{"compound": "AgBS2", "space_group": "I-42d", "method": "r2SCAN with spin–orbit coupling", "VB spin splitting [meV]": 13, "spin-orbit-induced spin splitting in the conduction band [meV]": 0.00, "conduction-band spin-splitting constant α [eV Å]": 0.09}
{"compound": "Fr2K4Zn2O5 (francium potassium zinc oxide)", "space_group": "No. 12", "method": "r2SCAN with spin–orbit coupling", "VB spin splitting [meV]": 0.00, "linear-in-k valence-band spin-splitting parameter [eV Å]": 0.00, "spin-orbit-induced spin splitting in the conduction band [meV]": 0.00, "conduction-band spin-splitting constant α [eV Å]": 0.00}
{"compound": "C13H22O2", "space_group": "No. 9", "method": "r2SCAN with spin–orbit coupling", "VB spin splitting [meV]": 0.00, "spin-orbit-induced spin splitting in the conduction band [meV]": 0.00}
{"compound": "C18H8N4O2", "space_group": "No. 12", "method": "r2SCAN with spin–orbit coupling", "VB spin splitting [meV]": 0.00, "linear-in-k valence-band spin-splitting parameter [eV Å]": 0.00, "spin-orbit-induced spin splitting in the conduction band [meV]": 0.00, "conduction-band spin-splitting constant α [eV Å]": 0.00}
{"compound": "Cs4CaCd3F12 (cesium calcium cadmium fluoride)", "space_group": "No. 229", "method": "r2SCAN with spin–orbit coupling", "VB spin splitting [meV]": 0.00, "linear-in-k valence-band spin-splitting parameter [eV Å]": 0.00, "spin-orbit-induced spin splitting in the conduction band [meV]": 0.00, "conduction-band spin-splitting constant α [eV Å]": 0.00}
{"compound": "As3Br4PSr8", "space_group": "No. 166", "method": "r2SCAN with spin–orbit coupling", "VB spin splitting [meV]": 0.00, "linear-in-k valence-band spin-splitting parameter [eV Å]": 0.00, "spin-orbit-induced spin splitting in the conduction band [meV]": 0.00, "conduction-band spin-splitting constant α [eV Å]": 0.00}
{"compound": "CsNO3", "space_group": "Pmmn", "method": "r2SCAN with spin–orbit coupling", "VB spin splitting [meV]": 0.00, "linear-in-k valence-band spin-splitting parameter [eV Å]": 0.00, "spin-orbit-induced spin splitting in the conduction band [meV]": 0.00, "conduction-band spin-splitting constant α [eV Å]": 0.00}
{"compound": "SrSnSe2", "space_group": "Cm", "method": "r2SCAN with spin–orbit coupling", "VB spin splitting [meV]": 49, "linear-in-k valence-band spin-splitting parameter [eV Å]": 1.3, "spin-orbit-induced spin splitting in the conduction band [meV]": 96, "conduction-band spin-splitting constant α [eV Å]": 1.5}
{"compound": "C15H20BrNO3", "space_group": "P21", "method": "r2SCAN with spin–orbit coupling", "VB spin splitting [meV]": 0.00, "spin-orbit-induced spin splitting in the conduction band [meV]": 0.00}
{"compound": "C6H7Cl2N", "space_group": "No. 2", "method": "r2SCAN with spin–orbit coupling", "VB spin splitting [meV]": 0.00, "linear-in-k valence-band spin-splitting parameter [eV Å]": 0.00, "spin-orbit-induced spin splitting in the conduction band [meV]": 0.00, "conduction-band spin-splitting constant α [eV Å]": 0.00}
{"compound": "C6H9O9P3", "space_group": "No. 2", "method": "r2SCAN with spin–orbit coupling", "VB spin splitting [meV]": 0.00, "linear-in-k valence-band spin-splitting parameter [eV Å]": 0.00, "spin-orbit-induced spin splitting in the conduction band [meV]": 0.00, "conduction-band spin-splitting constant α [eV Å]": 0.00}
{"compound": "Cu2SeSiTe2", "space_group": "No. 36", "method": "r2SCAN with spin–orbit coupling", "VB spin splitting [meV]": 8, "spin-orbit-induced spin splitting in the conduction band [meV]": 22}
{"compound": "Bi2MgO4 (bismuth magnesium oxide)", "space_group": "No. 135", "method": "r2SCAN with spin–orbit coupling", "VB spin splitting [meV]": 0.00, "linear-in-k valence-band spin-splitting parameter [eV Å]": 0.00, "spin-orbit-induced spin splitting in the conduction band [meV]": 0.00, "conduction-band spin-splitting constant α [eV Å]": 0.00}
{"compound": "C15H17N3", "space_group": "No. 2", "method": "r2SCAN with spin–orbit coupling", "VB spin splitting [meV]": 0.00, "linear-in-k valence-band spin-splitting parameter [eV Å]": 0.00, "spin-orbit-induced spin splitting in the conduction band [meV]": 0.00, "conduction-band spin-splitting constant α [eV Å]": 0.00}
{"compound": "B9BaLiO15", "space_group": "No. 161", "method": "r2SCAN with spin–orbit coupling", "VB spin splitting [meV]": 0.00, "spin-orbit-induced spin splitting in the conduction band [meV]": 0.00}
{"compound": "CaAlCl5 (calcium aluminum chloride)", "space_group": "No. 15", "method": "r2SCAN with spin–orbit coupling", "VB spin splitting [meV]": 0.00, "linear-in-k valence-band spin-splitting parameter [eV Å]": 0.00, "spin-orbit-induced spin splitting in the conduction band [meV]": 0.00, "conduction-band spin-splitting constant α [eV Å]": 0.00}
{"compound": "ZnSnF4", "space_group": "C2/c", "method": "r2SCAN with spin–orbit coupling", "VB spin splitting [meV]": 0.00, "linear-in-k valence-band spin-splitting parameter [eV Å]": 0.00, "spin-orbit-induced spin splitting in the conduction band [meV]": 0.00, "conduction-band spin-splitting constant α [eV Å]": 0.00}
{"compound": "Ac2LuO7Sb", "space_group": "No. 74", "method": "r2SCAN with spin–orbit coupling", "VB spin splitting [meV]": 0.00, "linear-in-k valence-band spin-splitting parameter [eV Å]": 0.00, "spin-orbit-induced spin splitting in the conduction band [meV]": 0.00, "conduction-band spin-splitting constant α [eV Å]": 0.00}
{"compound": "As2SeSr4", "space_group": "No. 227", "method": "r2SCAN with spin–orbit coupling", "VB spin splitting [meV]": 0.00, "linear-in-k valence-band spin-splitting parameter [eV Å]": 0.00, "spin-orbit-induced spin splitting in the conduction band [meV]": 0.00, "conduction-band spin-splitting constant α [eV Å]": 0.00}
{"compound": "PtSe (platinum selenide)", "space_group": "No. 84", "method": "r2SCAN with spin–orbit coupling", "VB spin splitting [meV]": 0.00, "linear-in-k valence-band spin-splitting parameter [eV Å]": 0.00, "spin-orbit-induced spin splitting in the conduction band [meV]": 0.00, "conduction-band spin-splitting constant α [eV Å]": 0.00}
{"compound": "Ag25Bi3O18 (silver bismuth oxide)", "space_group": "No. 147", "method": "r2SCAN with spin–orbit coupling", "VB spin splitting [meV]": 0.00, "linear-in-k valence-band spin-splitting parameter [eV Å]": 0.00, "spin-orbit-induced spin splitting in the conduction band [meV]": 0.00, "conduction-band spin-splitting constant α [eV Å]": 0.00}
{"compound": "BaFeCd2H8", "space_group": "P-3m1", "method": "r2SCAN with spin–orbit coupling", "VB spin splitting [meV]": 0.00, "linear-in-k valence-band spin-splitting parameter [eV Å]": 0.00, "spin-orbit-induced spin splitting in the conduction band [meV]": 0.00, "conduction-band spin-splitting constant α [eV Å]": 0.00}
{"compound": "BS4ScSr", "space_group": "No. 11", "method": "r2SCAN with spin–orbit coupling", "VB spin splitting [meV]": 0.00, "linear-in-k valence-band spin-splitting parameter [eV Å]": 0.00, "spin-orbit-induced spin splitting in the conduction band [meV]": 0.00, "conduction-band spin-splitting constant α [eV Å]": 0.00}
{"compound": "Pb2MgBr6 (lead magnesium bromide)", "space_group": "No. 12", "method": "r2SCAN with spin–orbit coupling", "VB spin splitting [meV]": 0.00, "linear-in-k valence-band spin-splitting parameter [eV Å]": 0.00, "spin-orbit-induced spin splitting in the conduction band [meV]": 0.00, "conduction-band spin-splitting constant α [eV Å]": 0.00}